Crystal & Symmetry & Case & Theory & Remark & net spin moment [Bohr magnetons per atom] & experiment \\
\hline
Na3Co3MnO8 & R-3m & - & PBE+U & - & 0.20 & - \\
Fe1 Ru1 & R-3m, #166 & - & DFT-PBEsol & not the ground state & 0.78 & - \\
Fe1 Ni6 Pd1 & P4/mmm, #123 & - & DFT-PBEsol & - & 0.83 & - \\
cubic Heusler Mn3Ga & - & +3% uniaxial strain along [110] & DFT-PBE & - & 0.01 & Mn3Ga (cubic D0_3, Fm-3m): saturation moment per atom 0.133 μB (film, 300 K, on V-buffered MgO, possible atomic disorder) \\
VWSb2 & P-3m1 & - & DFT-PBEsol & - & 0.24 & - \\
As1 Cr1 Se4 & - & two-dimensional (2D) nanosheet, +1.5% biaxial strain in its plane & DFT-PBEsol & - & 0.34 & - \\
fcc Co & - & - & SCAN & - & 1.78 & saturation moment per atom 1.7 μB (fcc, bulk phase value) \\
Ti2Si3C3Sn2 & P3m1 & on the lattice of Pb2Si3C3Sn2 & DFT (LDA) & - & 0.15 & - \\
Fe1 O3 Sc1 & R32, #155 & - & DFT-PBEsol & not the ground state & 0.99 & - \\
La1 O6 Ru1 Sc2 & R3, #146 & +6.75% shear strain between [0001] and [1-100] & vdW-DF-cx & - & 0.10 & - \\
Co1 Ru1 & R-3m, #166 & - & DFT-PBE & not the ground state & 0.55 & - \\
Ir1 Na4 O4 & I4/m, #87 & -3.6% uniaxial strain along [110] & DFT-r2SCAN & - & 0.07 & - \\
Ag1 Ni1 & P-6m2, #187 & - & DFT-PBEsol & doubtful & 0.12 & - \\
Bi1 Lu1 Ni1 & F-43m, #216 & on the lattice of LuNiSb & DFT-PBE & - & 0.00 & - \\
Cr1 F8 K2 V1 & P2/c, #13 & - & PBE+U & - & 0.42 & - \\
F6 Na1 Ni1 Sn1 & P321, #150 & - & PBE+U & - & 0.15 & - \\